| Formula | Space group | Theory | Remark | net magnetization [μ_B/atom] |
|---|---|---|---|---|
| Cr5O12 | R32 | r2SCAN+U | - | 0.00 |
| Cs2CuBi | Cmcm | HSEsol | - | 0.00 |
| Rb2PbF6 | Cmcm | r2SCAN+rVV10 | - | 0.00 |
| AgAl(SO4)2 | C2/m | r2SCAN | - | 0.00 |
| tetragonal LuNiBe2Si | I4mm | r2SCAN | - | 0.00 |
| monoclinic RbNa3SiO4 | C2/c | r2SCAN | - | 0.00 |
| Li2EuTa2O7 | I4/mmm | r2SCAN | - | 0.00 |
| tetragonal Rb3MnBr5 | I4/mcm | r2SCAN+U+rVV10 | the magnetic order is undecided | 0.00 |
| matlockite-type SrClF | P4/nmm | r2SCAN0 | - | 0.00 |
| Y2ZnSe4 spinel | - | HSE06+D3 | - | 0.00 |
| trigonal NaZn4As3 | P-3m1 | r2SCAN | - | 0.00 |
| orthorhombic AgSn2SbSe4 | Cmmm | HSEsol | - | 0.00 |
| trigonal Li13Sn2 | P-3m1 | PBE | - | 0.00 |
| rhombohedral Bi2Mn2S5 | R-3m | r2SCAN | - | 0.00 |
| Mn4CoGa | Pmn21 | r2SCAN | - | 0.00 |
| monoclinic Rb2CrO3 | C2/c | r2SCAN+U | the magnetic order is undecided | 0.33 |
| orthorhombic SrPbO3 | - | r2SCAN | - | 0.00 |
| orthorhombic KClO4 | Fmm2 | PBE | - | 0.00 |
| MnRhAl2 | I4/mmm | r2SCAN | - | 0.00 |
| Mn2NiHg2 | I4/mmm | r2SCAN | the magnetic order is undecided | 1.82 |
| La2MnPdO6 | P21/c | r2SCAN+U | - | 0.50 |
| monoclinic K4V2O7 | C2/m | r2SCAN | - | 0.00 |
| triclinic Gd4Th3O12 | P-1 | r2SCAN | - | 0.00 |
| hexagonal WB4 | P63/mmc | r2SCAN | - | 0.00 |